Task: estimate the r²SCAN result for Nb₃MoB₈ (space group P6/mmm, #191) (remark: the crystal is unstable).
Answer: energy given off on taking up solid Mg 1.52 eV per Mg atom

Q: What does r²SCAN give for Hf₃ZnN (space group Pm3̄m, #221) (remark: the crystal is unstable)?
A: The energy given off on taking up solid Mg is 0.01 eV per Mg atom.

Task: estimate the r²SCAN result for AuCu3-type LuGa₃.
Answer: energy given off on taking up solid Mg 0.24 eV per Mg atom and mass that the first step takes up as Mg 6.3 %

Q: What does PBEsol give for Nd₂PtSi₃ (space group Fmmm, #69) (species: Mg, start: crystal)?
A: The energy given off on taking up solid Mg is 0.02 eV per Mg atom and the mass that the first step takes up as Mg is 23.5 %.

Task: estimate the r²SCAN result for Sc3InO (space group Pm-3m).
Answer: energy given off on taking up solid Mg 0.00 eV per Mg atom and mass that the first step takes up as Mg 0.0 %

Q: What does r²SCAN give for X2 phase Y₂SiO₅?
A: The energy given off on taking up solid Mg is 1.00 eV per Mg atom and the mass that the first step takes up as Mg is 17.0 %.

Q: What does r²SCAN give for YSc₂B₆ (space group P6/mmm, #191) (remark: the crystal is unstable)?
A: The energy given off on taking up solid Mg is 0.38 eV per Mg atom.

Task: estimate the r²SCAN result for Sc₂B₂O (space group R3̄m, #166).
Answer: energy given off on taking up solid Mg 0.00 eV per Mg atom and mass that the first step takes up as Mg 0.0 %

Q: What does r²SCAN give for LiHo₂Pt₃ (space group C2/m, #12)?
A: The energy given off on taking up solid Mg is 0.72 eV per Mg atom and the mass that the first step takes up as Mg is 1.3 %.

Task: estimate the r²SCAN result for Hf6PtAlSb (space group P-6).
Answer: energy given off on taking up solid Mg 0.00 eV per Mg atom and mass that the first step takes up as Mg 2.9 %

Task: estimate the r²SCAN result for ZrNi2Be3 (space group Cmmm).
Answer: energy given off on taking up solid Mg 0.00 eV per Mg atom and mass that the first step takes up as Mg 0.0 %

Task: estimate the r²SCAN result for ThNi₂RuBe₂ (space group Cmmm, #65) (remark: the crystal is unstable).
Answer: energy given off on taking up solid Mg 0.22 eV per Mg atom